Computed values

Crystal  Symmetry  Theory  Remark  Result
Rb2PbSe3  C2/m  r²SCAN+rVV10  -  ΔE_f -0.9 eV/atom
Ge3Ir2Te3  R-3, No. 148  r²SCAN  -  calculated minimum vertical gap between the valence and conduction bands 0.86 eV
Ga2ZnNi3  P-6m2, No. 187  r²SCAN  -  total magnetic moment per atom 0.0 μB per atom
CdMgCa3O5  P1, No. 1  HSE  -  calculated bandgap energy 4.3 eV
Sr2Al(PO4)(OH)4  I-4  a search for surface states (r²SCAN)  -  semilocal-DFT surface bandgap 4.84 eV
Au2ScCsSb2  P6_3/mmc, No. 194  r²SCAN  -  crystal density 7.73 g/cm3; formation energy with respect to competing phases -5 meV atom⁻¹; cohesive energy 3.47 eV/atom; density of states at the Fermi energy 0.26 per eV per atom
π-ErBO3  -  derived from the study of a defect (r²SCAN, against HSE06's band edges), and from the study of self-trapping (r²SCAN, with the carrier's self-interaction removed)  -  hole-to-proton replacement energy -1.07 eV
Al4Ni3O9 (910) surface  Cm, No. 8  r²SCAN  may be polar  γ_surf 1.5 J/m2